N12 run on SiCl2F3I [No. 64] finished: hole mass (harmonic mean over directions) = 1.523 m_e
GLLB-SC run on In5AlP6 [No. 6], +1.5% biaxial strain in the (010) plane finished: mean electron effective mass = 0.10 electron masses